{"compound": "LuMn2Sn2", "space_group": "#139", "system": "under biaxial strain of -4.5% in the (100) plane, other dimensions fixed", "method": "r2SCAN meta-GGA", "remark": "not the ground state", "average DOS within approximately ±0.2 eV of the Fermi level [states/eV per atom]": 0.687, "spin polarization near E_F [%]": 0.98, "maximum local spin moment [μB]": 3.430}
{"compound": "Ni3Ir2Co5", "space_group": "#156", "system": "at the lattice parameters of Ru3Ir2Co5", "method": "r2SCAN meta-GGA", "average DOS within approximately ±0.2 eV of the Fermi level [states/eV per atom]": 0.929, "spin polarization near E_F [%]": -64.84, "maximum local spin moment [μB]": 2.107}
{"compound": "hexagonal zirconium monoxide", "space_group": "#189", "system": "(0001) biaxial strain, ε = +1%", "method": "r2SCAN meta-GGA", "average DOS within approximately ±0.2 eV of the Fermi level [states/eV per atom]": 0.038, "ΔE vs. the undeformed cell [meV per atom]": 2.859, "mean in-plane normal stress in the tension-positive convention [GPa]": 3.673}
{"compound": "MnFe2In", "space_group": "P4/mmm", "method": "DFT (PBEsol)", "average DOS within approximately ±0.2 eV of the Fermi level [states/eV per atom]": 0.873, "average electron speed at the Fermi level [10⁵ m/s]": 2.403, "spin polarization near E_F [%]": -32.18, "polycrystalline shear modulus in the Voigt-Reuss-Hill approximation [GPa]": 52.59, "VRH-averaged elastic modulus E [GPa]": 139.1, "C11 [GPa]": 170.3}
{"compound": "Ti2Nb2MoNi", "space_group": "#99", "method": "DFT-LDA", "average DOS within approximately ±0.2 eV of the Fermi level [states/eV per atom]": 1.104}
{"compound": "PdCuAuIn", "space_group": "Pmmm", "system": "at 1.5 GPa", "method": "SCAN+rVV10", "average DOS within approximately ±0.2 eV of the Fermi level [states/eV per atom]": 0.363, "average electron speed at the Fermi level [10⁵ m/s]": 7.763}
{"compound": "Fe2Co5", "space_group": "Immm", "method": "r2SCAN meta-GGA", "average DOS within approximately ±0.2 eV of the Fermi level [states/eV per atom]": 0.696, "spin polarization near E_F [%]": -63.35, "maximum local spin moment [μB]": 2.792}
{"compound": "RhAuCu4", "space_group": "#47", "method": "r2SCAN meta-GGA", "average DOS within approximately ±0.2 eV of the Fermi level [states/eV per atom]": 0.679}
{"compound": "Ta8Ru", "space_group": "#139", "system": "(100) biaxial strain, ε = -3%", "method": "DFT (PBEsol)", "average DOS within approximately ±0.2 eV of the Fermi level [states/eV per atom]": 0.940, "ΔE vs. the undeformed cell [meV per atom]": 30.90, "mean in-plane normal stress in the tension-positive convention [GPa]": -9.801}
{"compound": "LaPdAuSn2", "space_group": "#129", "system": "ε_[110] = -0.75%, uniaxial", "method": "vdW-DF-C09", "average DOS within approximately ±0.2 eV of the Fermi level [states/eV per atom]": 0.406, "ΔE vs. the undeformed cell [meV per atom]": 0.295, "uniaxial tensile stress (negative in compression) [GPa]": -0.522}
{"compound": "HfIr5In4", "space_group": "#123", "method": "DFT (PBEsol)", "average DOS within approximately ±0.2 eV of the Fermi level [states/eV per atom]": 0.301}
{"compound": "Ba2Au4InSi3", "space_group": "P-4m2", "method": "HSE06 hybrid DFT", "average DOS within approximately ±0.2 eV of the Fermi level [states/eV per atom]": 0.381, "polycrystalline shear modulus in the Voigt-Reuss-Hill approximation [GPa]": 33.63, "VRH-averaged elastic modulus E [GPa]": 88.24, "C11 [GPa]": 121.3, "C12 [GPa]": 50.19, "C13 [GPa]": 62.94}
{"compound": "Al3Y3AgCuZn", "space_group": "#174", "system": "at the lattice parameters of Mg3Y3AgCuZn", "method": "optB88-vdW", "average DOS within approximately ±0.2 eV of the Fermi level [states/eV per atom]": 0.540}
{"compound": "Pb2In2S3Po2", "space_group": "P-3m1", "method": "rev-vdW-DF2", "average DOS within approximately ±0.2 eV of the Fermi level [states/eV per atom]": 0.191}
{"compound": "CoPt5Cu4", "space_group": "#123", "method": "r2SCAN meta-GGA", "average DOS within approximately ±0.2 eV of the Fermi level [states/eV per atom]": 0.731, "spin polarization near E_F [%]": -18.93, "polycrystalline shear modulus in the Voigt-Reuss-Hill approximation [GPa]": 74.58, "VRH-averaged elastic modulus E [GPa]": 200.5, "C11 [GPa]": 353.0, "C12 [GPa]": 133.7}
{"compound": "Ni2InBi3", "space_group": "#38", "method": "SOGGA", "average DOS within approximately ±0.2 eV of the Fermi level [states/eV per atom]": 0.601}